Crystal  Case  Functional  Remark  Result
Ruddlesden-Popper Sr5Ti4O13  (001) film at -0.5% biaxial strain, space group Ccce  r2SCAN+rVV10  not checked against measurements  average length of the bonds to strontium 2.704 Å; shortest Sr bond length 2.478 Å; CN_eff(Sr) 10.5; maximum atomic displacement of Sr relative to its ideal position 0.02 Å; average length of the bonds to titanium 1.947 Å; shortest Ti bond length 1.937 Å
ilmenite-type SrZrO3  stress-free, space group R-3  r2SCAN+rVV10  not checked against measurements; the ilmenite-type cell's phonons weren't tested  average length of the bonds to strontium 2.510 Å; CN_eff(Sr) 5.8; average length of the bonds to zirconium 2.108 Å; CN_eff(Zr) 5.8
perovskite cell of 8 SrTiO3 units with 4 of its strontium atoms replaced by calcium  one quasi-random cell, (001) film at 0% biaxial strain, space group Pm  r2SCAN+rVV10  not checked against measurements; for one orientation of the dopants  average length of the bonds to strontium 2.676 Å; shortest Sr bond length 2.458 Å; CN_eff(Sr) 10.3; maximum atomic displacement of Sr relative to its ideal position 0.13 Å; average length of the bonds to calcium 2.511 Å; shortest Ca bond length 2.370 Å
perovskite-phase SrTiO3 with Nb occupying 1 of the Ti sites and N occupying 1 of the O sites in 8 formula units  most favorable arrangement found, P1 symmetry, no external stress  r2SCAN+rVV10  not checked against measurements  average length of the bonds to strontium 2.740 Å; shortest Sr bond length 2.549 Å; CN_eff(Sr) 11.2; maximum atomic displacement of Sr relative to its ideal position 0.12 Å; average length of the bonds to titanium 1.950 Å; shortest Ti bond length 1.872 Å
perovskite SrTiO3 with 1 Ta for Ti and 1 N for O in 8 formula units  lowest arrangement found, stress-free, space group P1  r2SCAN+rVV10  not checked against measurements  average length of the bonds to strontium 2.739 Å; shortest Sr bond length 2.570 Å; CN_eff(Sr) 11.3; maximum atomic displacement of Sr relative to its ideal position 0.10 Å; average length of the bonds to titanium 1.953 Å; shortest Ti bond length 1.888 Å
SrTiO3 perovskite  (001)-oriented film under -0.5% biaxial strain, space group I4cm  r2SCAN+rVV10  not checked against measurements  average length of the bonds to strontium 2.735 Å; shortest Sr bond length 2.624 Å; CN_eff(Sr) 11.6; maximum atomic displacement of Sr relative to its ideal position 0.04 Å; average length of the bonds to titanium 1.947 Å; shortest Ti bond length 1.905 Å
perovskite-phase SrTiO3 with 2 tantalum substituted for titanium and 1 strontium vacancy for every 8 formula units  most favorable arrangement found, P2 symmetry, no external stress  r2SCAN+rVV10  not checked against measurements  average length of the bonds to strontium 2.722 Å; shortest Sr bond length 2.594 Å; CN_eff(Sr) 11.2; maximum atomic displacement of Sr relative to its ideal position 0.19 Å; average length of the bonds to tantalum 1.974 Å; shortest Ta bond length 1.934 Å
SrTiO3 perovskite  fully strained epitaxial (111) film on SrIrO3, monoclinic Cc phase  r2SCAN+rVV10  not checked against measurements  average length of the bonds to strontium 2.752 Å; shortest Sr bond length 2.627 Å; CN_eff(Sr) 11.6; maximum atomic displacement of Sr relative to its ideal position 0.07 Å; average length of the bonds to titanium 1.952 Å; shortest Ti bond length 1.897 Å
RP Sr2TiO4  (001) film at -3% biaxial strain, space group Cmce  r2SCAN+rVV10  not checked against measurements  average length of the bonds to strontium 2.630 Å; shortest Sr bond length 2.503 Å; CN_eff(Sr) 8.6; maximum atomic displacement of Sr relative to its ideal position 0.07 Å; average length of the bonds to titanium 1.921 Å; shortest Ti bond length 1.888 Å
perovskite SrTiO3 with 1 Mg for Ti and 2 Nb for Ti in 4 formula units  lowest arrangement found, stress-free, space group P1  r2SCAN+rVV10  not checked against measurements  average length of the bonds to strontium 2.736 Å; shortest Sr bond length 2.547 Å; CN_eff(Sr) 10.4; maximum atomic displacement of Sr relative to its ideal position 0.12 Å; average length of the bonds to niobium 1.976 Å; shortest Nb bond length 1.928 Å
perovskite-phase SrHfO3 with 1 strontium substituted for hafnium and 1 oxygen vacancy for every 8 formula units  most favorable arrangement found, P1 symmetry, no external stress  r2SCAN+rVV10  not checked against measurements  average length of the bonds to strontium 2.614 Å; shortest Sr bond length 2.297 Å; CN_eff(Sr) 7; maximum atomic displacement of Sr relative to its ideal position 0.34 Å; average length of the bonds to hafnium 2.075 Å; shortest Hf bond length 1.883 Å
periodic (110) heterostructure of alternating SrTiO3 and CaHfO3 perovskite layers  1 and 1 cation planes in turn, stress-free, space group Ccc2  r2SCAN+rVV10  not checked against measurements  average length of the bonds to strontium 2.686 Å; shortest Sr bond length 2.481 Å; CN_eff(Sr) 9.6; maximum atomic displacement of Sr relative to its ideal position 0.22 Å; average length of the bonds to calcium 2.431 Å; shortest Ca bond length 2.327 Å
periodic (111) heterostructure of alternating SrTiO3 and BaTiO3 perovskite layers  3 and 1 cation planes in turn, stress-free, space group Cm  r2SCAN+rVV10  not checked against measurements  average length of the bonds to strontium 2.765 Å; shortest Sr bond length 2.691 Å; CN_eff(Sr) 11.9; maximum atomic displacement of Sr relative to its ideal position 0.08 Å; average length of the bonds to barium 2.790 Å; shortest Ba bond length 2.741 Å
Ruddlesden-Popper Sr3Ti2O7 with 2 Sr replaced by La and 2 Ti replaced by Sc per 2 formula units  most stable ordering identified (P-1), optimized at zero stress  r2SCAN+rVV10  not checked against measurements  average length of the bonds to strontium 2.706 Å; shortest Sr bond length 2.448 Å; CN_eff(Sr) 9.2; maximum atomic displacement of Sr relative to its ideal position 0.06 Å; average length of the bonds to lanthanum 2.521 Å; shortest La bond length 2.327 Å